{"compound": "tetragonal Ag10CoNi", "space_group": "I4/mmm", "method": "r2SCAN", "density of electronic states g(E) within roughly 0.4 eV on either side of the Fermi level [states/eV per atom]": 0.392, "spin polarisation of the electronic states near the Fermi level [%]": -25.62, "maximum atom-resolved spin moment [Bohr magnetons]": 1.996}
{"compound": "trigonal Ga3K3S3SeTe2", "space_group": "P31m", "method": "mTASK", "density of electronic states g(E) within roughly 0.4 eV on either side of the Fermi level [states/eV per atom]": 0.748}
{"compound": "tetragonal Ni2PdV", "space_group": "P4/mmm", "method": "r²SCAN+rVV10", "density of electronic states g(E) within roughly 0.4 eV on either side of the Fermi level [states/eV per atom]": 0.888, "spin polarisation of the electronic states near the Fermi level [%]": 80.40, "maximum atom-resolved spin moment [Bohr magnetons]": 1.380, "enthalpy of mixing ΔH_mix from the Pm-3m end members VPd3 and VNi3 [meV atom⁻¹]": 46.07}
{"compound": "monoclinic AlCu2Mg", "space_group": "C2/m", "method": "LDA", "density of electronic states g(E) within roughly 0.4 eV on either side of the Fermi level [states/eV per atom]": 0.235}
{"compound": "orthorhombic B4Ca2Fe4NO", "space_group": "Cmmm", "method": "BEEF-vdW", "density of electronic states g(E) within roughly 0.4 eV on either side of the Fermi level [states/eV per atom]": 0.435, "spin polarisation of the electronic states near the Fermi level [%]": -41.81, "maximum atom-resolved spin moment [Bohr magnetons]": 1.431}
{"compound": "monoclinic Ba3Cu6MgZn2", "space_group": "C2/m", "method": "LDA", "remark": "doubtful", "density of electronic states g(E) within roughly 0.4 eV on either side of the Fermi level [states/eV per atom]": 0.494}
{"compound": "tetragonal C2Ge3La2SiW4", "space_group": "I4mm", "system": "+0.8% uniaxial strain along [110]", "method": "LDA", "density of electronic states g(E) within roughly 0.4 eV on either side of the Fermi level [states/eV per atom]": 0.477}
{"compound": "triclinic S2Se2TeTi", "space_group": "P-1", "method": "rev-vdW-DF2", "density of electronic states g(E) within roughly 0.4 eV on either side of the Fermi level [states/eV per atom]": 0.304}